Simulation summary

DFT-r2SCAN predicts that Si-site Al in Ge8SiC in Imm2 (1 out of 5) has a length of lattice vector a of 3.841 Å, a unit-cell edge length b of 3.840 Å, a c of 27.41 Å, a mean distance between the dopant and its 4 nearest neighbours of 2.424 Å and an atomic volume change ΔΩ/Ω0 of 0.412 %. DFT-r2SCAN predicts that Ge2Sn2SeTe3 in P4mm has a length of lattice vector a of 4.319 Å, a c of 12.37 Å, a mass density of 6.078 g/cm3, an average distance from each atom to its closest neighbor of 2.814 Å and a mean nearest-neighbour (NN) distance of selenium for a coordination number of 6 of 3.071 Å.